[PBEsol] FeAsS in P21/c, neutral Fe-on-S antisite, 36-atom cell: average outward movement of the atoms coordinating the defect site = 0.017 Å, maximum change in position of a host atom = 0.069 Å
[PBE] greenockite (CdS), (10-10) face, 3.6 Å film: CBM depth below vacuum = 3.8 eV [expt.: CdS (P63mc): electron affinity = 4.5 eV (n-type)]
[PBE] Pt in Fm-3m, Au substituting for Pt, 1 in 27: lattice parameter a = 3.973 Å, average of the 12 shortest interatomic distances from the doping site = 2.818 Å, per-atom volume change ΔV/V_0 = 0.504 %
[SCAN] In3GaSe3S, 2D form: calculated largest energy gap near the Fermi level = 1.764 eV, calculated energy of the lowest unoccupied state relative to the highest occupied state = 1.764 eV
[MACE-MPA-0+D3(BJ) (machine-learned potential)] Sr2MgB2O6 in C2/m, monoclinic, (100) face, 8.0 Å film: surface energy per unit area = 1.3 J m-2
[PBE] ordered InP0.8As0.2 in Imm2, orthorhombic, (100) face, 4.2 Å film: surface energy per unit area = 0.4 J m-2
[r2SCAN] Zn4SnSiO8 in F-43m, cubic: lattice parameter a = 8.411 Å
[PBE+D4] anti-K2NiF4-type Ca4P2O, (100) face, 8.9 Å film: calculated band gap = 0.9 eV
[PBEsol] SnSi5 in P3m1, trigonal, (11-20) face, 5.9 Å film, hydrogen-capped: film thickness t between the outermost non-hydrogen atom centers = 4.266 Å, minimum interatomic distance excluding H atoms = 2.342 Å
[LDA] Ti2Mo3 in C2/m, monoclinic: density of electronic states g(E) within roughly 0.2 eV on either side of the Fermi level = 1.031 states/eV per atom
[PBEsol] Nb2W3 in C2/m, monoclinic, (110) face, 8.5 Å film: electron work function = 4.4 eV
[PBEsol] MgZrRuGa in F-43m, cubic, (110) face, 4.5 Å film: surface energy per unit area = 1.5 J m-2
[HSE06@PBE] CsRb3Cl2Br2 in I4/mmm, tetragonal: calculated band gap = 5.6 eV
[HSE06@PBE] MgC2 in I4/mmm, tetragonal, (001) face, 8.4 Å film: CBM depth below vacuum = 3.8 eV
[PET-OMat-S (machine-learned potential)] RhPd in R-3m, rhombohedral, (10-11) face, 7.0 Å film: surface energy per unit area = 1.8 J m-2
[PET-OMat-S+D3(BJ) (machine-learned potential)] Ag2InGaSe4 in I-4, tetragonal, (100) face, 9.0 Å film: surface energy per unit area = 0.7 J m-2